First-principles data

IGZO in No. 10, antimony atom occupying a gallium lattice site (Sb_Ga), Ga and Zn ordered in rows, charge +1, spin 1/2, about Cs symmetry, nucleus: Ga with 4 O at 1.87 to 1.91 Å, 3.28 Å from the atom with the most spin by DD-PBE0 on HSE06 geometries (remark: this charge is never the stable one) → ⁶⁹Ga quadrupole coupling constant -11.5 MHz, integrated spin magnetization in the atom's Voronoi volume 0.004 electrons
gallium(III) nitride, gallium-on-nitrogen antisite (Ga_N), charge -1, spin 1/2, about Cs symmetry, nucleus: Ga with 4 N at 1.92 to 1.96 Å, 4.99 Å from the atom with the most spin, mean of 2 alike by r²SCAN on HSE06 geometries → ⁶⁹Ga quadrupole coupling constant 5.82 MHz, integrated spin magnetization in the atom's Voronoi volume 0.007 electrons